Calculated properties

[HSE06+D3(BJ)] berndtite (SnS2) in No. 164, [11-20] axis strained by +2.4%, remaining dimensions unchanged: calculated Eg (direct) = 2.712 eV, E_strained − E_unstrained = 5.275 meV atom⁻¹, longitudinal stress in uniaxial tension (+) or compression (−) = 3.220 GPa; vs experiment: unstrained SnS2 (CdI2 type, P-3m1): smallest direct gap 2.88 eV (single crystal, forbidden direct transitions, optical absorption)